Simulation summary

Task: estimate the PBEsol result for Li9Al4 (P-1).
Answer: density of electronic states g(E) within roughly 0.4 eV on either side of the Fermi level 0.267 states/eV per atom